* monoclinic S8O (Cm): r2SCAN+D4 magnetization M 0.00 Bohr magnetons per atom
* rhombohedral Fe3Al2Cr3O12 (R3): r2SCAN max. atomic moment 3.79 Bohr magnetons, min(E_non-FM) − EFM -168 meV per magnetic atom
* monoclinic H2POI3 (Cm): optB86b-vdW heat of formation -0.41 eV/atom
* Li2S (P-62m): r2SCAN magnetization M 0.00 Bohr magnetons per atom
* hexagonal NaPdPtZn3 (P-6m2): r2SCAN heat of formation -0.45 eV/atom
* cubic NaRh2O4 (Fd-3m), double counting: following, kelvin: 600: PBEsol+DMFT at 600 K, paramagnetic energy gap from paramagnetic DMFT 0.0 eV, mass enhancement m*/m from DFT+DMFT 1.3, Sommerfeld parameter γ per f.u. in dynamical mean-field theory (DMFT) 32.5 mJ/(mol K²), largest long-lived local moment along one axis in paramagnetic DMFT 0.3 Bohr magnetons, largest DMFT instantaneous on-site magnetic moment (z component) 1.22 Bohr magnetons
* monoclinic ordered TlBr0.5Cl0.5 (P21/m): r2SCAN+rVV10 computed energy gap 2.57 eV
* Cs3KO (P63/mmc): PBE computed energy gap 0.00 eV